Computed values

Crystal, Theory, Remark, Result
the gas-phase addition MoO2I2 + HCl → MoO(OH)ClI2, PBE0-D3(BJ)//ωB97X-D3(BJ), "not checked against measurements; part of the path wasn't followed, so the barrier may be higher", singlet TS enthalpy relative to isolated reactants (T = 298 K) 44.1 kJ/mol
the gas-phase insertion SiHCl3 + SiF2 → SiHF2SiCl3, PW6B95-D3(BJ)//ωB97X-D3(BJ), the same calculation in ωB97M-V missed its lab check on activation energies, singlet TS enthalpy relative to isolated reactants (T = 298 K) 107.7 kJ/mol
gas-phase protolysis Ru(C2H5)Cp(CO)2 + HN(CH3)2 → Ru(N(CH3)2)Cp(CO)2 + C2H6, PW6B95-D3(BJ)//ωB97X-D3(BJ), the same calculation in ωB97M-V missed its lab check on activation energies, singlet TS enthalpy relative to isolated reactants (T = 298 K) 220.2 kJ/mol
the gas-phase reaction AlMe2Cl + H2O → AlMe2(OH) + HCl, ωB97M-V, not checked against measurements; the saddle lies below the separated products; the reactants first form a complex; the barrier from the reactants' complex may be much higher, "single-step enthalpy of the transition state relative to separated reactants at 298 K -1.2 kJ/mol; apparent Gibbs free energy barrier of the single step at 298 K and 1 bar, relative to infinitely separated reactants 43 kJ/mol; apparent Gibbs free energy barrier of the single step at 500 K and 1 bar, relative to infinitely separated reactants 73 kJ/mol; apparent Gibbs free energy barrier of the single step at 700 K and 1 bar, relative to infinitely separated reactants 103 kJ/mol; ΔS_act at 298 K, 1 bar (one step, reactants at infinite separation) -148 J/(mol K)"
gas-phase reaction OsCp2 + H2O → OsCp(OH) + CpH, r2SCAN-D4//PBE0-D3(BJ), not checked against measurements; the saddle lies below the separated products; the barrier from the reactants' complex may be much higher, single-step enthalpy of the transition state relative to separated reactants at 298 K 180.4 kJ/mol
gas-phase reaction GaH2(tBu) → GaH3 + Me2C=CH2, PBE0-D3(BJ), the same calculation in ωB97M-V missed its lab check, single-step enthalpy barrier at 298 K 128.2 kJ/mol; one-step activation entropy at 298 K and 1 bar -27 J/(mol K)
gas-phase reaction ZnMe(NHMe) → ZnHMe + HN=CH2, ωB97M(2)//PBE0-D3(BJ), not checked against measurements, single-step enthalpy barrier at 298 K 180.4 kJ/mol
gas-phase reaction TeI2 + NH3 → TeI(NH2) + HI, PBE0-D3(BJ)//ωB97M-V, not checked against measurements; the saddle lies below the separated products; the barrier from the reactants' complex may be much higher, single-step enthalpy of the transition state relative to separated reactants at 298 K 62.7 kJ/mol